Simulation summary

Li2MnCrO4 (C2/c) by r2SCAN meta-GGA → theoretical band gap 1.46 eV
La2MgCoO6 (C2) by r2SCAN+U → crystal density 5.09 g cm⁻³, E_hull (compound itself excluded from the hull) 178 meV atom⁻¹